Li7SbO6 (space group R3) by DFT (r2SCAN) => K0 98 GPa
TlCuTiS3 (space group P2_1/m) by r²SCAN+rVV10 => formation energy from the elements -1.00 eV per atom
ZrTa3C4 (space group Cmmm) by DFT (r2SCAN) => formation energy from the elements -0.79 eV per atom
AsSe2 (space group C2), gap: own, wavelength: 589, thickness: 500 by r²SCAN with independent particles and r²SCANh's gap, at 589 nm => real part of the refractive index at 589 nm (provided the direct gap exceeds the photon energy) 3.196, birefringence Δn at 589 nm for a photon energy below the direct gap 0.719
K2NaCuF6 (space group Fm-3m) by r²SCAN+U => total magnetic moment per atom 0.00 μB/atom
Bi3O5 (space group C2/m) by DFT (r2SCAN) => calculated E_gap 0.00 eV
KSbSe2 (010) surface (space group P-1) by r²SCAN+rVV10 => valence band maximum below the vacuum level 4.58 eV
KBiO2 (space group C2/c) by hybrid DFT (HSE06) => calculated E_gap 2.87 eV
BaP8 (space group P-1) by DFT (r2SCAN) => modulus of rigidity 29 GPa, elastic modulus (E) 70 GPa
La2MgMnO6 (space group R-3) by r²SCAN+U => maximum local magnetic moment 2.57 Bohr magnetons, net magnetization 0.00 T, energy gain of the FM state over the most stable alternative spin configuration -4 meV per magnetic atom
ZnCr5Se8 (100) surface (space group C2/m) by DFT (r2SCAN) => workfunction 5.54 eV
Cs2Tb6N2Te7 (space group C2/m) by r²SCAN+rVV10 (remark: 4f moments left out) => total magnetic moment per atom 0.00 μB/atom
SrPo (space group Fm-3m) by a model fitted to full electron-phonon transport (PBEsol, on bands fitted to HSE06's, with spin-orbit coupling) => optimised power factor S²σ for hole doping (directional mean, model calibrated on full matrix elements) 7.8 μW/(cm K²)
Na2Sn(BO3)2 (space group R-3) by DFT (r2SCAN) => K0 94 GPa
MgHf5N6 (space group C2/m), (131) surface by DFT (r2SCAN) => E_surf 1.65 J/m^2
Sc2Se3 (space group Fddd) by hybrid DFT (HSE06) => calculated Eg^dir 1.47 eV, bandgap calculated with spin–orbit coupling (SOC) 1.30 eV; vs experiment: band gap = 2.13 eV